Calculated properties

| Crystal | Case | Functional | Remark | Energy cost of removing a neutral fluorine atom with all atomic positions fixed [eV] |
|---|---|---|---|---|
| H/Si(111) (initially one H atop each surface Si) with 7.8 × 10¹⁴ cm⁻² of the H replaced by F | recoil ejection of F from the surface, kick along the outward normal to the F atom, which has 1 F-Si bond to the surface and is outermost, 1.15 nm² cell at 0 K | HSE06 on r²SCAN geometries | the same calculation in r2SCAN missed its lab check on differences between elements' cohesive energies | 5.61 |